Simulation summary

We ran r²SCAN+U shifted to the HSE06 gap on Ca1 O12 P3 Ta1 Ti1 (space group R3c) and found that its ordinary refractive index at 589 nm is 1.86 and its RI at 589 nm (along c) is 1.89.

We ran r²SCAN+U+rVV10 shifted to the HSE06 gap on Br2 I1 Ti1 (space group Amm2) and found that its refractive index for 589 nm light polarised parallel to the a-axis is 2.45, its refractive index n along [010] at λ = 589 nm is 2.31 and its RI at 589 nm (along c) is 2.21.

When Co2 F7 Tl3 (space group C2) is calculated with r²SCAN+U+rVV10 shifted to the HSE06 gap, the refractive index at 589 nm at 37° to the c axis is 1.90, the refractive index n along [010] at λ = 589 nm is 1.93 and the refractive index at 589 nm for light polarized at 31° to a is 1.95.

When MgMnP2O7 (space group P-1) is calculated with r²SCAN+U shifted to the HSE06 gap, the refractive index at 589 nm at 36° to the c axis is 1.66, the principal refractive index at 589 nm (38° from b) is 1.67 and the refractive index at 589 nm for light polarized at 32° to a is 1.68.

We ran r²SCAN+U shifted to the HSE06 gap on O8 W3 (space group P2/c) and found that its refractive index at 589 nm nearly normal to the bc plane is 2.53, its refractive index n along [010] at λ = 589 nm is 2.63 and its refractive index at 589 nm at 5° to the c axis is 2.71.

When Ce1 Fr1 S2 (space group R-3m) is calculated with r²SCAN+rVV10 shifted to the HSE06 gap, the ordinary refractive index at 589 nm is 2.12 and the RI at 589 nm (along c) is 2.05.

We ran r²SCAN+rVV10 shifted to the HSE06 gap on AgScZrSe4 (space group Imma) and found that its refractive index for 589 nm light polarised parallel to the a-axis is 3.67, its refractive index n along [010] at λ = 589 nm is 3.47 and its RI at 589 nm (along c) is 3.80.

When I4 In1 Li1 O12 (space group P-1) is calculated with r²SCAN+rVV10 shifted to the HSE06 gap, the refractive index at 589 nm for light polarized at 33° to a is 1.97, the refractive index at 589 nm at 34° to the c axis is 2.05 and the principal refractive index at 589 nm (3° from b) is 2.17.

We ran r²SCAN shifted to the HSE06 gap + SOC on Bi2 O6 Sn1 Sr1 (space group R3) and found that its ordinary refractive index at 589 nm is 2.41 and its RI at 589 nm (along c) is 2.33.

We ran r²SCAN shifted to the HSE06 gap on La1 O11 Sr2 Ta3 (space group Immm) and found that its refractive index for 589 nm light polarised parallel to the a-axis is 2.04, its refractive index n along [010] at λ = 589 nm is 2.07 and its RI at 589 nm (along c) is 2.03.

When KEuPSe4 (space group Pnma) is calculated with r²SCAN+rVV10 shifted to the HSE06 gap, the refractive index for 589 nm light polarised parallel to the a-axis is 2.30, the refractive index n along [010] at λ = 589 nm is 2.13 and the RI at 589 nm (along c) is 2.29.

When Cl2 F1 Ga1 (space group Pnna) is calculated with r²SCAN+rVV10 shifted to the HSE06 gap, the refractive index for 589 nm light polarised parallel to the a-axis is 1.68, the refractive index n along [010] at λ = 589 nm is 1.63 and the RI at 589 nm (along c) is 1.59.

We ran r²SCAN+rVV10 shifted to the HSE06 gap on C28H22Cl2N4O8Re2 (space group P-1) and found that its refractive index at 589 nm for light polarized at 32° to a is 1.85, its principal refractive index at 589 nm (44° from b) is 1.95 and its refractive index at 589 nm at 35° to the c axis is 2.10.

When Gd2SiBr2 (space group P-3m1) is calculated with r²SCAN+rVV10 shifted to the HSE06 gap, the ordinary refractive index at 589 nm is 1.71 and the RI at 589 nm (along c) is 3.31.

We ran r²SCAN+rVV10 shifted to the HSE06 gap on Sr3ScAs3 (space group Cmce) and found that its refractive index for 589 nm light polarised parallel to the a-axis is 3.40, its refractive index n along [010] at λ = 589 nm is 3.19 and its RI at 589 nm (along c) is 3.13.

When Ge3 N4 Sr8 (space group Cc) is calculated with r²SCAN+rVV10 shifted to the HSE06 gap, the refractive index at 589 nm nearly normal to the bc plane is 3.52, the refractive index n along [010] at λ = 589 nm is 3.77 and the refractive index at 589 nm at 6° to the c axis is 3.71.

When TlAcFe2O6 (space group Imm2) is calculated with r²SCAN+U shifted to the HSE06 gap, the refractive index for 589 nm light polarised parallel to the a-axis is 2.59, the refractive index n along [010] at λ = 589 nm is 2.62 and the RI at 589 nm (along c) is 2.68.

We ran r²SCAN+rVV10 shifted to the HSE06 gap on C10H24Br2GeP2 (space group C2/c) and found that its refractive index n along [010] at λ = 589 nm is 1.81, its refractive index at 589 nm at 30° to the c axis is 1.84 and its refractive index at 589 nm for light polarized at 54° to a is 1.95.

When Mn2O(PO4) (space group P-1) is calculated with r²SCAN+U shifted to the HSE06 gap, the refractive index at 589 nm at 15° to the c axis is 1.77, the principal refractive index at 589 nm (27° from b) is 2.09 and the refractive index at 589 nm for light polarized at 28° to a is 3.03.

We ran r²SCAN shifted to the HSE06 gap on SrCu2GeS4 (space group P3221) and found that its ordinary refractive index at 589 nm is 2.75 and its RI at 589 nm (along c) is 2.72.

When Br6 Cs1 Np1 (space group C2/c) is calculated with r²SCAN+rVV10 shifted to the HSE06 gap, the refractive index n along [010] at λ = 589 nm is 2.28, the refractive index at 589 nm for light polarized at 45° to a is 2.31 and the refractive index at 589 nm at 31° to the c axis is 2.35.

We ran r²SCAN+rVV10 shifted to the HSE06 gap on C16H30N2O4 (space group C2) and found that its refractive index at 589 nm for light polarized at 25° to a is 1.55, its refractive index n along [010] at λ = 589 nm is 1.57 and its refractive index at 589 nm at 12° to the c axis is 1.61.

We ran r²SCAN shifted to the HSE06 gap on Ac1 O4 P1 (space group P21/c) and found that its refractive index n along [010] at λ = 589 nm is 1.75, its refractive index at 589 nm for light polarized nearly perpendicular to the ab plane is 1.76 and its refractive index at 589 nm for light polarized at 4° to a is 1.79.

When Cl1 F4 K5 (space group R-3m) is calculated with r²SCAN shifted to the HSE06 gap, the ordinary refractive index at 589 nm is 1.45 and the RI at 589 nm (along c) is 1.46.